compound	space group	system	theory	result
TiRh$_8$	I4/mmm, no. 139	(301) surface plane	r2SCAN meta-GGA	surface energy 2.20 J/m2
Rb$_2$Th$_2$Te$_5$	Cmce, no. 64	-	r²SCAN+rVV10	shear modulus 15 GPa; Young's modulus 39 GPa
CaV3O5	P21/m	-	spin-polarised G₀W₀@HSE06 (with PBEsol+U's spin-orbit coupling added)	splitting of the conduction edge between the spins by G0W0 from HSE06 with spin-orbit coupling 0.00 eV; band gap by G0W0 from HSE06 with spin-orbit coupling 1.21 eV; margin from the conduction edge up to the lowest empty d level by G0W0 from HSE06 with spin-orbit coupling 0.00 eV
Li$_2$BaTe$_2$	I4/mmm, no. 139	-	r2SCAN meta-GGA	volume 28.7 Å³/atom
Sr2Ir3O8	R-3m	-	r2SCAN meta-GGA	density 7.99 g/cm³; energy above competing phases 46 meV/atom; cohesive energy 5.26 eV/atom; states at Fermi level 0.38 per eV per atom
NdOsI	P-3m1	-	vdW-DF-cx	energy of formation -0.72 eV/atom
MgNiAs$_2$O$_6$	P1, no. 1	-	r²SCAN+U	density 4.46 g/cm³; energy above competing phases 59 meV/atom
SiAsS	P-1	-	HSE06 hybrid DFT	computed least direct gap 2.46 eV
Ag$_2$Al$_2$Te$_3$S	C2, no. 5	-	r2SCAN meta-GGA	net moment 0.00 μB/atom
matlockite-type strontium fluorochloride	P4/nmm, no. 129	-	diffusion Monte Carlo on cohesion (with LDA's fixed nodes)	cohesive energy by diffusion Monte Carlo 4.95 eV per atom
Fe$_8$Co$_2$Cu	C2/m, no. 12	(001) surface plane	r2SCAN meta-GGA	work function 4.09 eV
Mg$_3$Rh$_4$Pb	R$\bar{3}$m, no. 166	-	r2SCAN meta-GGA	net moment 0.00 μB/atom